(2×1)-reconstructed Si(100) carrying one H on every dimer atom, etch step (*Si)2(*SiH)SiCl + HCl(g) → (*Si)2SiCl2 + *SiH2 (HCl breaking the Si-Si dimer bond), 1.18 nm² supercell
functional: r2SCAN+rVV10
new silicon–chlorine bond length in the product: 2.07 Å
new silicon–hydrogen bond length in the product: 1.48 Å